First-principles data

r²SCAN run on GaNZr2 [P6_3/mmc] finished: enthalpy of formation = -1.27 eV atom⁻¹
r2SCAN+rVV10 run on Rb2Li12S7 [P-6] finished: enthalpy of formation = -1.45 eV atom⁻¹
r2SCAN+rVV10 run on NaAg5As [P4/nmm] finished: enthalpy of formation = -0.10 eV atom⁻¹
r²SCAN run on Al2FeRu [I4/mmm] finished: enthalpy of formation = -0.47 eV atom⁻¹
r2SCAN+rVV10 run on ClLaSe [Pnma] finished: enthalpy of formation = -2.52 eV atom⁻¹
GGA-PBE run on La2Ir3Ge [R-3m] finished: enthalpy of formation = -0.72 eV atom⁻¹
r²SCAN run on Cd5Si5Sb2As8 [I-4] finished: enthalpy of formation = -0.15 eV atom⁻¹
r²SCAN run on AlMo3Zr2 [P6_3/mmc] finished: enthalpy of formation = -0.27 eV atom⁻¹
r²SCAN run on MoPd4 [I4/m] finished: enthalpy of formation = -0.08 eV atom⁻¹
r²SCAN run on AlNYb3 [Pm-3m] finished: enthalpy of formation = -0.85 eV atom⁻¹
HSE run on AsHfS2Sc [Fddd] finished: enthalpy of formation = -1.58 eV atom⁻¹
r2SCAN+rVV10 run on BaFS2Sb [Pmn2_1] finished: enthalpy of formation = -1.96 eV atom⁻¹
rev-vdW-DF2 run on HNaS [P2_1/m] finished: enthalpy of formation = -0.72 eV atom⁻¹ [experimental value: HNaS (R-3m): formation enthalpy -56.76 kcal/mol]
r2SCAN+rVV10 run on BaCdLi5 [P4/mmm] finished: enthalpy of formation = -0.04 eV atom⁻¹
r²SCAN run on SrYS2 [P63/mmc] finished: enthalpy of formation = -2.29 eV atom⁻¹
r2SCAN+rVV10 run on BaGaSi [P-6m2] finished: enthalpy of formation = -0.57 eV atom⁻¹
r2SCAN+rVV10 run on Li2AlTeI3 [Cm] finished: enthalpy of formation = -1.02 eV atom⁻¹
r²SCAN run on HInRh3 [Pm-3m] finished: enthalpy of formation = -0.23 eV atom⁻¹
optB86b-vdW run on AsTeI [P3m1] finished: enthalpy of formation = -0.12 eV atom⁻¹
r2SCAN+D4 run on AlHS2 [Pm] finished: enthalpy of formation = -0.81 eV atom⁻¹
GGA-PBEsol run on LiMoO3 [Imm2] finished: enthalpy of formation = -2.10 eV atom⁻¹
HSE run on NaPS4Zn [I-4] finished: enthalpy of formation = -0.73 eV atom⁻¹
HSE run on As2FeLi4 [Pma2] finished: enthalpy of formation = -0.65 eV atom⁻¹
r²SCAN run on PSiTa [P4/nmm] finished: enthalpy of formation = -0.66 eV atom⁻¹